Simulation summary

[PBEsol on HSE06 geometries] α-quartz O₂Si (P3₂21), carbon-oxygen pair (C(Si)–Oᵢ), charge +1, spin 1/2, about C1 symmetry, nucleus: Si with 4 O at 1.59 to 1.71 Å, 2.44 Å from the atom with the most spin: net unpaired spin inside the atomic Voronoi polyhedron = 0.006 electrons
[DFT-PBEsol] face-centered cubic Co, vacancy (V(Co)), in the lowest-energy configuration along its migration path (remark: the same calculation in RPBE missed its lab check): isotropic elastic dipole (positive for lattice expansion) = -5.1 eV
[B2GP-PLYP-D3(BJ)//ωB97X-D3(BJ)] the gas-phase dissociative ionization e⁻ + AlBr3(CO) → AlBr3 + CO⁺ + 2 e⁻ (remark: not checked against measurements): 0 K thermochemical limit for the reaction = 14.51 eV
[RPBE + transition-state theory with a kT/h prefactor] Si DB (back bonds: 2 Ge, 1 O) near the HfO₂/SiO₂/Si₀.₇₅Ge₀.₂₅(001) interface (Si₀.₇₅Ge₀.₂₅ pseudomorphic to Si), 0.4 Å into the Si0.75Ge0.25 from interface 4, the lower (001) face of Si0.75Ge0.25 against SiO2, total charge 0, reaction: Si-H + H2O → Si-OH + H2 (remark: one path at one site in one model; not checked against measurements): log₁₀ of the forward reaction rate (s⁻¹) including zero-point energy at 125 °C = -14.1, log₁₀ of the forward reaction rate (s⁻¹) including zero-point energy at 400 °C = -2.8
[optB88-vdW//rev-vdW-DF2] CoI* dissociation to Co* and I* on the Si-terminated CoSi₂(111) surface (remark: the same calculation in rev-vdW-DF2 missed its lab check): activation barrier relative to the adsorbed reactant = 0.33 eV
[r2SCAN+rVV10] Si(100)-(2×1) with H-Si-Si-H surface dimers (one H per dimer atom), reaction MoCp2H2 → MoH(C5H5)2* + H* (opening one of the surface's Si-Si bonds; MoCp2H2 = bis(cyclopentadienyl)dihydridomolybdenum), simulation cell cross-section 1.18 nm² (remark: not checked against measurements): reaction energy to the adsorbed products, relative to the separated reactants = -0.48 eV
[DFT-r2SCAN] NTi (Fm-3m), under [111] uniaxial compressive stress: initial modulus of elasticity = 458 GPa
[HSE06 (partly with r2SCAN force constants) + T-matrix and Boltzmann transport] wurtzite AlN (P6₃mc), iron-on-aluminum substitution (Fe(Al)), charge state 0, 5 unpaired spins, defect concentration 1e20 cm⁻³, isotropic average (remark: the same calculation in r2SCAN missed its lab check; leaves out scattering by the defect's spin or reorientation): phonon thermal conductivity degradation (T = 300 K) = 41 %, excess thermal resistivity at 300 K = 2.1 m K/kW